We ran HSE06 on SiSn [P3m1] (-1.2% biaxial strain in the (10-10) plane) and found that its DOS near E_F (about ±0.2 eV) is 0.117 states/eV per atom.
When Pt4AgTiCu4 [Pmmm] (-4.5% biaxial strain in the (100) plane) is calculated with LDA, the DOS near E_F (about ±0.2 eV) is 0.402 states/eV per atom.
When GeSiC [P3m1] (at 9 GPa) is calculated with PBEsol, the DOS near E_F (about ±0.2 eV) is 0.249 states/eV per atom.
We ran HSE06 on HfAuCoZn [F-43m] (remark: not the ground state) and found that its DOS near E_F (about ±0.2 eV) is 0.193 states/eV per atom, its spin polarisation in the vicinity of the Fermi level is 56.86 %, its modulus of rigidity (Hill average) is 53.27 GPa, its polycrystalline Young's modulus (Hill) is 142.0 GPa, its elastic stiffness constant C11 is 173.6 GPa and its elastic stiffness constant C12 is 125.2 GPa.
We ran OFR2 on CrB-type NbB [Cmcm] (-1.6% biaxial strain in the (001) plane) and found that its DOS near E_F (about ±0.2 eV) is 0.223 states/eV per atom, its Fermi velocity averaged over the Fermi surface is 6.032 10⁵ m/s, its energy relative to the unstrained structure is 11.48 meV atom⁻¹ and its average in-plane stress (tensile positive) is -10.18 GPa.
We ran HSEsol on VMn3 [Pm-3m] and found that its DOS near E_F (about ±0.2 eV) is 0.677 states/eV per atom and its Fermi velocity averaged over the Fermi surface is 5.175 10⁵ m/s.
We ran WC on YPt2Al [P63/mmc] and found that its DOS near E_F (about ±0.2 eV) is 0.503 states/eV per atom.
We ran vdW-DF3-opt1 on PtSn2 [I4/mcm] and found that its DOS near E_F (about ±0.2 eV) is 0.505 states/eV per atom.
When SrTi2N3 [Immm] is calculated with HSE03, the DOS near E_F (about ±0.2 eV) is 0.300 states/eV per atom.
We ran HSE06 on SrCuPtGa2 [I-4m2] and found that its DOS near E_F (about ±0.2 eV) is 0.383 states/eV per atom.
When Cu3Sn [I4/mmm] is calculated with HSE12, the DOS near E_F (about ±0.2 eV) is 0.168 states/eV per atom.
When Mg2NiN2 [C2/m] is calculated with r2SCAN, the DOS near E_F (about ±0.2 eV) is 0.132 states/eV per atom.